## HfCuZn2 in F-43m, no. 216
r²SCAN results
L*: 75
redness (a*): 3
CIELAB yellow-blue coordinate b*: 9
chroma (C*ab): 9

## Mo2Co3Si in P63/mmc, no. 194
r²SCAN results
L*: 82
redness (a*): -1
CIELAB yellow-blue coordinate b*: 1
chroma (C*ab): 1

## SrMgCuSn2 in I-4m2, no. 119
r²SCAN results
L*: 75
redness (a*): -5
CIELAB yellow-blue coordinate b*: 1
chroma (C*ab): 5

## Ba2Zn3AlSn4 in P-4m2
r²SCAN results
L*: 79
redness (a*): 1
CIELAB yellow-blue coordinate b*: -4
chroma (C*ab): 4

## HfRh6Ge3P in P-6m2, no. 187
r²SCAN results
L*: 77
redness (a*): -1
CIELAB yellow-blue coordinate b*: 2
chroma (C*ab): 2

## Ca3Pt3CuAs4 in Pmmm
r²SCAN results
L*: 70
redness (a*): -2
CIELAB yellow-blue coordinate b*: -1
chroma (C*ab): 2

## ThCo5 in P6/mmm, no. 191
r²SCAN results
L*: 84
redness (a*): -1
CIELAB yellow-blue coordinate b*: 3
chroma (C*ab): 4

## Zr6PdC4 in Cmcm
r²SCAN results
L*: 71
redness (a*): 1
CIELAB yellow-blue coordinate b*: 0.00
chroma (C*ab): 1

## Pd2Ag3Au2 in C2/m, no. 12
r²SCAN results
L*: 80
redness (a*): 2
CIELAB yellow-blue coordinate b*: 5
chroma (C*ab): 5

## CaLaC4 in C2/m, no. 12
r²SCAN results
L*: 42
redness (a*): 48
CIELAB yellow-blue coordinate b*: 16
chroma (C*ab): 51

## La2CoGaSn in P4/mmm, no. 123
r²SCAN results
L*: 76
redness (a*): 1
CIELAB yellow-blue coordinate b*: -4
chroma (C*ab): 4

## Sn4SbTeSe2 in P2/m
r²SCAN+rVV10 results
L*: 87
redness (a*): 1
CIELAB yellow-blue coordinate b*: 0.00
chroma (C*ab): 1

## Ba2Pd6InAl in C2/m, no. 12
r²SCAN results
L*: 78
redness (a*): -2
CIELAB yellow-blue coordinate b*: -1
chroma (C*ab): 2

## Ta2GaSb3 in P-4m2
r²SCAN results
L*: 74
redness (a*): 0.00
CIELAB yellow-blue coordinate b*: -2
chroma (C*ab): 2

## Pt5Cu7 in C222, no. 21
r²SCAN results
L*: 85
redness (a*): 0.00
CIELAB yellow-blue coordinate b*: 5
chroma (C*ab): 5

## Ta2Ni2Rh in P4/mbm, no. 127
r²SCAN results
L*: 75
redness (a*): 3
CIELAB yellow-blue coordinate b*: -4
chroma (C*ab): 5

## Zr2Rh3Pt3 in Pmmm, no. 47
r²SCAN results
L*: 79
redness (a*): -3
CIELAB yellow-blue coordinate b*: -4
chroma (C*ab): 5

## Mg4Zn3 in P6/mmm, no. 191
r²SCAN results
L*: 94
redness (a*): -1
CIELAB yellow-blue coordinate b*: 1
chroma (C*ab): 2

## Ni6Al3Si in P21/m, no. 11
r²SCAN results
L*: 75
redness (a*): 1
CIELAB yellow-blue coordinate b*: 7
chroma (C*ab): 7

## YP2 in P21/c, no. 14
r²SCAN results
L*: 70
redness (a*): 2
CIELAB yellow-blue coordinate b*: -1
chroma (C*ab): 3

## LiDySn in P63mc, no. 186
r²SCAN results
L*: 76
redness (a*): 0.00
CIELAB yellow-blue coordinate b*: 11
chroma (C*ab): 11

## Ta2CuAu in Pmm2
r²SCAN results
L*: 77
redness (a*): -2
CIELAB yellow-blue coordinate b*: 0.00
chroma (C*ab): 2

## NbWMo in Fmm2, no. 42
r²SCAN results
L*: 81
redness (a*): 2
CIELAB yellow-blue coordinate b*: 0.00
chroma (C*ab): 2

## BaPtTe in P-6m2, no. 187
r²SCAN+rVV10 results
L*: 72
redness (a*): -6
CIELAB yellow-blue coordinate b*: 2
chroma (C*ab): 7

## Hf2NiC in Cmcm, no. 63
r²SCAN results
L*: 75
redness (a*): 0.00
CIELAB yellow-blue coordinate b*: -1
chroma (C*ab): 1

## Mg4In5Ga in P-1, no. 2
r²SCAN results
L*: 94
redness (a*): 0.00
CIELAB yellow-blue coordinate b*: 0.00
chroma (C*ab): 0.00

## Sc2WSi2 in P4/mbm
r²SCAN results
L*: 75
redness (a*): -1
CIELAB yellow-blue coordinate b*: -1
chroma (C*ab): 2

## LaNiZn in Pnma, no. 62
r²SCAN results
L*: 80
redness (a*): 0.00
CIELAB yellow-blue coordinate b*: 1
chroma (C*ab): 1

## Ba2MgPt2 in Ibam, no. 72
r²SCAN results
L*: 69
redness (a*): 0.00
CIELAB yellow-blue coordinate b*: -1
chroma (C*ab): 1

## Sc6MgPd5 in Immm
r²SCAN results
L*: 70
redness (a*): 7
CIELAB yellow-blue coordinate b*: 14
chroma (C*ab): 15

## CaRh4B in P6/mmm
r²SCAN results
L*: 82
redness (a*): 2
CIELAB yellow-blue coordinate b*: 0.00
chroma (C*ab): 2

## TbGa6 in P4/nbm, no. 125
r²SCAN results
L*: 84
redness (a*): 2
CIELAB yellow-blue coordinate b*: -2
chroma (C*ab): 3